Simulation summary

Task: estimate the HSE06 result for Sc2In2S [No. 166].
Answer: electronic DOS in a window of about ±0.2 eV centered on the Fermi energy 0.488 states/eV per atom

Task: estimate the HSE06 result for monoclinic Cu2GeS3 [No. 9] (+0.5% biaxial strain in the (010) plane).
Answer: cell volume per atom 19 Å^3/atom